First-principles data

At the mBEEF level, NbPt in Pmma shows a formation energy of -0.75 eV/atom.
At the r²SCAN level, In3AlSbAs3 in Pm, monoclinic (remark: without LO-TO splitting) shows a highest zone-center phonon of 325 cm-1.
At the PBEsol level, PtNiF6 in R-3, rhombohedral ((10-10) plane strained biaxially by +0.75%) shows a magnetic moment of 0.25 μB/atom. Experiment gives unstrained PtNiF6 (LiSbF6 type, R-3) a saturation moment per atom of 0.136 μB (4.2 K, magnetization vs 1/H).
At the SevenNet-0 (machine-learned potential) level, SnMgSe2 in R-3m, rhombohedral (P = 2 GPa) (remark: without LO-TO splitting) shows a highest zone-center phonon of 275 cm-1.
At the LAK level, Sr3InO in Pm-3m shows a volume of 29.2 Å³/atom.
According to PBEsol, Ca2MgS3 in Cc has a formation energy of -1.72 eV/atom.
At the HSE12s level, CaSrNCl in R-3m, rhombohedral shows a computed smallest direct gap of 3.212 eV.
According to DD-RSH-CAM, Cs3KLi2P2 in Pm has a computed smallest direct gap of 2.000 eV.
At the r²SCAN level, SnPbSc2O6 in R3, rhombohedral (remark: without LO-TO splitting) shows a highest zone-center phonon of 666 cm-1.
According to GLLB-SC, Tl3AsSe3 in R3m (at 1.5 GPa) has a computed smallest direct gap of 1.339 eV. In the lab, Tl3AsSe3 (R3m) at ambient pressure shows a band gap of 1.3 eV.
At the PET-OMAD-S (machine-learned potential) level, InPd2Au in I4/mmm, tetragonal shows a bulk modulus of 156 GPa.
According to PBEsol, Cd3Mg2S5 in R-3m, rhombohedral (remark: without LO-TO splitting) has a highest zone-center phonon of 356 cm-1.
According to HISS, Au2Ca2SeTeF2 in P4mm, tetragonal has a volume of 19.5 Å³/atom.
According to r²SCAN, Ca4AsSbO in I4mm (-0.8% biaxial strain in the (100) plane) has a volume of 24.0 Å³/atom.
At the PET-OMat-S (machine-learned potential) level, Co3IrGeSi3 in R3, rhombohedral shows a volume of 12.0 Å³/atom.
According to r2SCAN+SOC, Ir2CaB2 in Fddd, orthorhombic has a density of states within about 0.2 eV of the Fermi level of 0.156 states/eV per atom.